| formula | space group | system | method | remark | relative energy vs. the Cm ordering with 50% heteroatomic pairs [meV/atom] |
|---|---|---|---|---|---|
| Ag2CdSiSeTe3 | Aem2 | Cm order with 42% unlike pairs | LDA | doubtful: it includes the strain energy of another functional's geometry | 1.118 |
| triclinic ZnCu2SiS3Te | P1 | - | vdW-DF2 | doubtful: it includes the strain energy of another functional's geometry | 8.807 |
| monoclinic Si2GeC3 | Cm | 33% unlike-species pairs, Cm ordering | r2SCAN | - | 6.267 |
| orthorhombic CdAg2GeSeTe3 | Ama2 | - | PBEsol | - | 5.067 |
| orthorhombic Li3AsSSe3 | Amm2 | 42% unlike-species pairs, Cm ordering | r2SCAN | - | 168.8 |
| Li2PbGeS3Se | Cmm2 | Cm order with 44% unlike pairs | SCAN+rVV10 | doubtful: it includes the strain energy of another functional's geometry | 4.054 |
| orthorhombic SnAg2MgTe3Se | Ama2 | - | PBE0 | doubtful: it includes the strain energy of another functional's geometry | 3.485 |
| triclinic In4TeSeS2 | P1 | - | MS0 | doubtful: it includes the strain energy of another functional's geometry | -1.816 |